Simulation summary

With HSE06, we obtain for NaBaZnAlSe4 in No. 125 a calculated E_g of 3.05 eV.